Calculated properties

Q: What does RPBE on r2SCAN geometries give for In interstitial in a-Ta75Si25 (atom relaxed after insertion at the largest voids, unweighted mean over sites) (remark: the same calculation in r2SCAN missed its lab check; a learned potential made the glass; some hops don't start from their lowest state; single hops understate the barrier to diffusion)?
A: The barrier of the easiest single hop is 1.12 eV and the solution energy at the easiest hop's saddle (against bulk In) is 3.79 eV.